Simulation summary

Task: estimate the r2SCAN result for a C_i (q = 0) center in Bi3In4 (R-3) (supercell of 28 atoms).
Answer: density of states N(E) averaged over approximately E_F ± 0.4 eV 0.431 states/eV per atom

Q: What does PBEsol give for a Cu_Ni center in NiNb3 (Pm-3n) (1/8 substitution)?
A: The density of states N(E) averaged over approximately E_F ± 0.4 eV is 1.131 states/eV per atom.